Computed values

With r2SCAN+rVV10, we obtain for the ZrTe2 (0001)/YAlO3 (110) interface a d_min (film–substrate) of 3.19 Å and an interface dipole potential of -0.06 eV.
With r2SCAN+rVV10, we obtain for the ZrCl2 (0001)/NaInSe2 (10-14) interface a work of separation W_sep of 0.24 J/m^2, a d_min (film–substrate) of 3.57 Å and an interface dipole potential of -0.17 eV.
With a dielectric-dependent hybrid + SOC, we obtain for the Ba0.5Pb0.5Zr0.25Ti0.75O3/Sr0.5Ca0.5Sn0.75Ge0.25O3 heterojunction on SrTiO3(001) (remark: this method failed a lab check: barrier for electrons) an electron barrier from Ba0.5Pb0.5Zr0.25Ti0.75O3 into Sr0.5Ca0.5Sn0.75Ge0.25O3 of 0.586 eV.
With r2SCAN+rVV10 with HSE06 band edges, we obtain for MgTe (11-20) with a Cu3VS4 (100) overlayer a hole barrier from Cu3VS4 into MgTe of -0.09 eV and an electron barrier from MgTe into Cu3VS4 of -1.21 eV.
Calculations on AlInAs2 (100) [zincblende (110)] with a CdSnAs2 (110) overlayer with r2SCAN+rVV10 (remark: not checked against measurements) yield a hole barrier from CdSnAs2 into AlInAs2 of 0.17 eV and an electron barrier from AlInAs2 into CdSnAs2 of -0.96 eV.
Calculations on I-43m Ca4Al6O13(100) on Fd-3m Ge(100) with r2SCAN+rVV10 with HSE06 band edges yield a hole barrier from Ca4Al6O13 into Ge of -3.97 eV and an electron barrier from Ge into Ca4Al6O13 of 0.95 eV.
Calculations on GaN covered by a-Si0.8Pr0.2O1.9 with dielectric-dependent PBE0 (remark: a learned potential made the glass; 4f levels left out) yield a calculated Eg of the dielectric of 8.071 eV.
Calculations on Sb(0001) on Ti-ended Ti3SiC2(0001) (312 MAX structure) with r2SCAN+rVV10 yield a work of separation W_sep of 2.10 J/m^2, a Young–Dupré contact angle of 0 ° and an equilibrium interfacial distance d0 of 2.35 Å.
Calculations on ZrCr2 on N-terminated diamond (111) with DFT (r2SCAN) yield an interface energy per unit area of 0.93 J/m^2.
With dielectric-dependent PBE0, we obtain for GaN covered by a-Hf0.7Mg0.3O1.46N0.16 (remark: a learned potential made the glass) a calculated Eg of the dielectric of 5.464 eV.
Calculations on cubic CdS (100) with an InAs (100) overlayer, coincidence cell 2 with r2SCAN+rVV10 yield a hole barrier from InAs into CdS of 0.94 eV.
With r2SCAN+rVV10, we obtain for P63/m Ca5P3O12F(11-20) on P4/mmm Ca3BN3(100) a work of separation W_sep of 1.49 J/m^2, a d_min (film–substrate) of 2.28 Å and an interface dipole potential of 0.40 eV.
Calculations on VNi2 on SiGe (110) with r2SCAN with HSE06 band edges (remark: this method failed its lab check) yield a φBn of 0.71 eV and a φBp of 0.32 eV.
Calculations on the AlN (10−10)–Sn (100) interface with r2SCAN+rVV10 (remark: this method failed its lab check) yield a work of separation W_sep of 1.33 J/m^2, a work of adhesion (limited to the metal's work of cohesion) of 1.19 J/m^2 and a Young–Dupré contact angle of 0 °.
With r2SCAN with HSE06 band edges, we obtain for WSi2 on Si(110), with segregated Be (remark: this method failed its lab check) a φBn of 0.59 eV and a φBp of 0.53 eV.
Calculations on Rh3Te2 on ZnO (0001) with r2SCAN with HSE06 band edges (remark: this method failed its lab check) yield a φBn of -0.63 eV and a φBp of 3.13 eV.